First-principles data

[DFT-PBEsol] BeAg2SiTe2Se2 (#5): threshold energy for strong absorption (10 per micrometer) = 1.924 eV, 589 nm reflectivity = 37.56 %, refractive index at 589 nm = 3.891, extinction coefficient k at 589 nm = 1.003, refractive index at 193 nm = 1.717, extinction coefficient k at 193 nm = 2.019
[vdW-DF3-opt1] TiRhGe (#194), (11-20) slab, 8.6 Å film (remark: doubtful: it includes the strain energy of another functional's geometry): surface energy γ = 2.0 J m⁻²
[DFT-PBEsol] Sc4Pt2PdAg (#166), neutral Pt-on-Sc antisite defect (14-fold site), 32-atom cell, from the pure elements: energy of formation = 0.3 eV
[rev-vdW-DF2] ordered TaSe1.5Te0.5 (#187), neutral missing Se atom (site 2 of 3), 36-atom cell: density of states within about 0.4 eV of the Fermi energy = 0.689 states/eV per atom
[DFT-HSE06] MgBeSn2As4 (#82), (100) slab, 14.4 Å film: theoretical energy gap = 1.4 eV
[DFT-HSE06] CsGeTaS5 (P-1), (100) surface, 13.2 Å film: mean nearest-neighbor separation = 2.392 angstrom, extent of the slab's atomic coordinates along the surface normal = 12.17 angstrom, minimum distance between any two atoms = 2.194 angstrom
[r2SCANh] Zn2In4SeS7 (#6) (remark: doubtful: it includes the strain energy of another functional's geometry): enthalpy of mixing ΔH_mix from the R3m end members ZnIn2S4 and ZnIn2Se4 = -1.137 meV/atom
[EV93] infinite-layer SrCuO2 (P4/mmm): density of states within about 0.4 eV of the Fermi energy = 0.193 states/eV per atom
[N12-SX] ordered ZnSe0.5Te0.5 (#122), (110) slab, 6.2 Å film: E_vac − E_VBM = 5.8 eV
[MACE-MPA-0 (machine-learned potential)] Mg12AuIn3 (#123), neutral missing In atom (site 2 of 2), 32-atom cell, from the pure elements: energy of formation = 1.1 eV
[DFT-HSE06] TaMo2BC (#26): density of states within about 0.4 eV of the Fermi energy = 0.407 states/eV per atom
[r2SCAN+rVV10] Sn2Te3 (#62), sheet, 2 layers: mean nearest-neighbor separation = 2.942 angstrom, thickness between the outermost atoms = 15.77 angstrom, avg. interlayer spacing = 8.154 angstrom